Calculated properties

When a (110)-oriented surface of baddeleyite (zirconium dioxide) (10.9 Å film) is calculated with DFT (r2SCAN), the γ_surf is 1.46 J/m^2. In experiments on ZrO2 (monoclinic, P21/c), the mean surface energy is 3.4 J/m² (surface enthalpy, anhydrous surface, averaged over facets, calorimetry on nanoparticles).
When ZrHfS2Te2 in #8 is calculated with HSE06+D3(BJ), the computed band gap Eg is 0.30 eV.
When Ag replacing Ti (Ag_Ti) in GaTi2N in #194 (1 in 16) is calculated with hybrid DFT (HSE06), the substitutional energy is 3.57 eV.
When a (010)-oriented surface of Cu5RuTi6 in #35 (6.5 Å film) is calculated with r2SCAN+rVV10, the γ_surf is 2.07 J/m^2.
We ran DFT-PBEsol on a neutral Ge-on-C antisite defect (Ge_C) (site 2 of 4) in SiGe3C4 in #8 (32-atom cell, from the pure elements) and found that its defect formation energy is 3.74 eV.
We ran DFT (LDA) on an ultrathin sheet of CoTeBr in #12 (2 layers) and found that its electron affinity is 4.71 eV.
When Ga replacing Al (Ga_Al) in AlTi7 in #225 (1 in 4) is calculated with DFT (LDA), the density of electronic states g(E) within roughly 0.4 eV on either side of the Fermi level is 1.536 states/eV per atom.
We ran r2SCAN+rVV10 on a (010)-oriented surface of CuNiZr2 in #11 (8.3 Å film) and found that its E_vac − EF is 3.94 eV.
We ran DFT-PBEsol on a (11-20)-oriented surface of GaZnZr4C2 in #187 (8.2 Å film) and found that its density of electronic states g(E) within roughly 0.2 eV on either side of the Fermi level is 0.643 states/eV per atom.
When a substitutional Li atom (Li_C) in 3R graphite (carbon) (1 in 64) is calculated with rVV10 (remark: doubtful: the moment doesn't fit the electron count, so bands are partly filled on this k-mesh), the computed energy gap between occupied and unoccupied states is 0.000 eV.
When a neutral Ge-on-Ni antisite defect (Ge_Ni) in Ni3Pd3Ge2Si in #157 (27-atom cell, from the pure elements) is calculated with PET-OMat-S (machine-learned potential), the defect formation energy is 2.37 eV.
When Tl2TeCl4Br2 in #87 is calculated with DFT-PBEsol, the V/N is 29.3 A^3/atom.
We ran WC on Ba2HfZrSn4O14 in C2 (remark: doubtful: it includes the strain energy of another functional's geometry) and found that its formation energy per atom is -2.29 eV per atom.
When Co2AgAl2 in I4/mmm is calculated with BEEF-vdW, the density of electronic states g(E) within roughly 0.4 eV on either side of the Fermi level is 0.701 states/eV per atom, the spin polarization P close to the Fermi level is -47.77 % and the maximum spin magnetic moment on a single atom is 1.190 μB.
When lead iron tantalate in #87 is calculated with DFT (r2SCAN) (remark: not the ground state), the magnetic moment is 0.50 μ_B/atom.
We ran r2SCAN+rVV10 on Sn2MoReW2 in #63 and found that its density of electronic states g(E) within roughly 0.4 eV on either side of the Fermi level is 0.399 states/eV per atom and its mixing energy relative to WMoSn and WReSn in the I4/mmm structure is -12.97 meV/atom.
When CdMgTe2 in #122 is calculated with DFT-PBEsol, the mh* (harmonic average over directions) is 0.286 m0, the Voigt–Reuss–Hill shear modulus is 12.66 GPa, the polycrystalline Young's modulus (Hill) is 34.24 GPa, the C11 is 48.52 GPa, the C12 is 33.26 GPa and the C13 is 33.45 GPa.
We ran SOGGA on Zn3Cd4SeTe6 in #160 and found that its computed largest energy gap near the Fermi level is 0.454 eV and its computed energy gap between occupied and unoccupied states is 0.454 eV.
We ran DFT (r2SCAN) on a (11-20)-oriented surface of Ti3HfC2As2 in #156 (4.8 Å film) and found that its γ_surf is 2.13 J/m^2.
We ran hybrid DFT (HSE06) on the (100) surface of Hg3Zn2Te5 in C2 (15.0 Å film) and found that its γ_surf is 0.39 J/m^2.
When Au3Ag4 in Immm is calculated with EAM (force field), the V/N is 16.8 A^3/atom.
We ran r2SCAN+D3(BJ)+SOC on Cs2SCl4Br2 in #139 and found that its mh* (harmonic average over directions) is 1.950 m0.
When GaAlW2Se8 in #8 is calculated with PET-OMat-S+D3(BJ) (machine-learned potential), the V/N is 20.9 A^3/atom.
When Ga6RhIr2 in #164 is calculated with DFT (r2SCAN), the density of electronic states g(E) within roughly 0.4 eV on either side of the Fermi level is 0.401 states/eV per atom.